{"compound": "tetragonal Co13 La6 Sn1(101) slab", "space_group": "I4/mcm, no. 140", "system": "outermost layer Co, subsurface La and, on the other side, outermost layer La, subsurface Co and Co", "method": "DFT (r2SCAN)", "mean surface energy [J/m²]": 1.44, "mean tensile surface stress averaged over directions [N/m]": 1.0}
{"compound": "BaAg3Al2", "space_group": "Cmcm", "system": "(110) surface, ending in Ag over Ag and, on the other side, ending in Ba over 2 Al", "method": "DFT (r2SCAN)", "mean surface energy [J/m²]": 0.78, "mean tensile surface stress averaged over directions [N/m]": 0.4}
{"compound": "monoclinic N1 O3 Zr8(001) slab", "space_group": "C2/m, no. 12", "system": "outermost layer 2 O, subsurface 2 Zr and, on the other side, outermost layer 2 Zr, subsurface 2 Zr and ON", "method": "DFT (r2SCAN)", "mean surface energy [J/m²]": 1.88, "mean tensile surface stress averaged over directions [N/m]": 0.4}
{"compound": "monoclinic Bi2 Co1 Ni1 O6(001) slab", "space_group": "P2₁/c, no. 14", "system": "outermost layer 2 O, subsurface NiCo and, on the other side, outermost layer Bi₂O₂, subsurface 2 O", "method": "DFT (r2SCAN)", "mean surface energy [J/m²]": 0.80, "mean tensile surface stress averaged over directions [N/m]": 1.4}
{"compound": "orthorhombic Cu1 Rh2 Si3 Y2(011) slab", "space_group": "Amm2, no. 38", "system": "outermost layer half a layer of Y, subsurface Rh, Si and Cu and, on the other side, outermost layer half a layer of Y, subsurface Y, Rh, Si and Si", "method": "DFT (r2SCAN)", "mean surface energy [J/m²]": 1.94, "mean tensile surface stress averaged over directions [N/m]": 0.6}
{"compound": "SiO2", "space_group": "Cc", "system": "(001) surface, ending in half a plane of O over Si, O and O", "measured": "SiO2 (amorphous): mean surface energy = 0.26 J/m² (siloxane (Si-O-Si) surface)", "method": "DFT (r2SCAN)", "mean surface energy [J/m²]": 1.39, "filled surface states above valence top [eV]": 3.54, "empty surface states below conduction bottom [eV]": 0.93, "mean tensile surface stress averaged over directions [N/m]": 1.0}
{"compound": "trigonal Ga3 O2 Sc9(101̄1) slab", "space_group": "P3̄m1, no. 164", "system": "outermost layer Sc₆O₂, subsurface Sc₃Ga₃ and, on the other side, outermost layer Sc₃Ga₃, subsurface Sc₆O₂", "method": "DFT (r2SCAN)", "mean surface energy [J/m²]": 1.27, "mean tensile surface stress averaged over directions [N/m]": 2.1}
{"compound": "Magnéli phase V5O9", "space_group": "P-1", "system": "(010) surface, ending in V over O and, on the other side, ending in O over 2 O", "method": "DFT (r2SCAN)", "mean surface energy [J/m²]": 1.27, "mean tensile surface stress averaged over directions [N/m]": 0.1}
{"compound": "orthorhombic Ga3 Pd5(010) slab", "space_group": "Pbam, no. 55", "system": "outermost layer half a layer of Ga, subsurface Pd", "method": "DFT (r2SCAN)", "mean surface energy [J/m²]": 1.43, "mean tensile surface stress averaged over directions [N/m]": 1.0}
{"compound": "MgHg3Se4", "space_group": "I-42m", "system": "(110) surface, ending in Hg2Se2 over MgHgSe2 and, on the other side, ending in MgHgSe2 over Hg2Se2", "method": "r²SCAN+rVV10", "mean surface energy [J/m²]": 0.38, "mean tensile surface stress averaged over directions [N/m]": 0.3}
{"compound": "Pt3Ga", "space_group": "I4/mcm", "system": "(001) surface, ending in 2 Pt over PtGa and, on the other side, ending in PtGa over 2 Pt", "method": "DFT (r2SCAN)", "mean surface energy [J/m²]": 1.87, "mean tensile surface stress averaged over directions [N/m]": 3.2}
{"compound": "tetragonal N5 Ti8(101) slab", "space_group": "P4̄m2, no. 115", "system": "outermost layer 2 Ti, subsurface Ti₂N₂ and, on the other side, outermost layer Ti₂N, subsurface Ti₂N₂", "method": "DFT (r2SCAN)", "mean surface energy [J/m²]": 2.50, "mean tensile surface stress averaged over directions [N/m]": 1.1}